DFT results

compound	symmetry	system	functional	result	lab value
F5 K1 Si1	#160	-	r2SCAN	ρ$_{calc}$ 2.09 g/cm^3; E$_{compound}$ − E$_{competing}$ phases 29 meV/atom; atomization energy per atom 4.79 eV atom⁻¹	-
FeAl2Si	P63/mmc	-	r2SCAN	modulus of rigidity 83 GPa; modulus of elasticity in tension 212 GPa	-
In2Se2S	R-3m	-	HSE06	computed direct band gap 1.32 eV; bandgap calculated with spin–orbit coupling (SOC) 0.81 eV	-
KY2CuS4	Cmcm	-	r2SCAN+rVV10	bulk elastic modulus 61 GPa	-
Fe2RhPt2Al	P2/m	-	r2SCAN	ρ$_{calc}$ 12.67 g/cm^3; E$_{compound}$ − E$_{competing}$ phases 43 meV/atom; atomization energy per atom 5.53 eV atom⁻¹; density of states at the Fermi level 0.31 per eV per atom	-
Ba1 Bi4 Li2 O12	#148	-	HSE06	computed bandgap 2.81 eV	-
Cr1 O6 Ta1 Ti1	#35	(100) slab, on: cation	r2SCAN+U	E$_{ads}$ (H$_{2}$O, metal/metalloid ion site) -1.32 eV; E$_{ads}$ (NH$_{3}$, metal/metalloid ion site) -1.73 eV; E$_{ads}$(H$_{2}$O) − E$_{ads}$(NH$_{3}$) on a metal or metalloid ion 0.41 eV	-
LiFeO2	Fd-3m	-	r2SCAN+U	maximum on-site magnetic moment 4.00 μ_B; J$_{s}$ 1.59 T; min(E$_{non}$-FM) − E$_{FM}$ 2 meV per magnetic atom	LiFeO2 (tetragonal, I41/amd): ordered moment = 4.5 μB (for Fe, 77 K)
spinel ZnGa$_{2}$O$_{4}$	-	-	DD-RSH-CAM with spin-orbit coupling	computed minimum direct energy gap less the fundamental gap with the dielectric-dependent range-separated hybrid DD-RSH-CAM 0.18 eV	-
Si4 Sr1 Y3	#11	-	r2SCAN	mean atomic volume 23.0 Å^3/atom	-
Fe1 Na1 Pt2	#62	-	r2SCAN	bulk elastic modulus 89 GPa	-
HfSnO4	P2/c	F on O's site	the study of a defect in HSE06 (with r2SCAN's lattice and size correction)	HSE06 donor transition level of the dopant below the conduction-band minimum 0.80 eV; defect acceptor charge transition level (CTL) relative to E$_{V}$ from the HSE06 hybrid functional 4.44 eV; ionisation energy of the defect's deepest level with respect to the nearer band edge (HSE06) 0.80 eV	-
Co2 Sc1 Si2 Ti1	#11	(101) slab	r2SCAN	specific surface energy 1.82 J m⁻²	-
S1 Se2	#5	-	HSE06	computed direct band gap 2.25 eV; bandgap calculated with spin–orbit coupling (SOC) 2.04 eV	-
Co1 I1 La3 Si3	#160	-	r2SCAN	heat of formation -0.88 eV atom⁻¹	-
Ni2 Sn4 Te1	#166	-	r2SCAN	magnetic moment per atom 0.00 μB/atom	-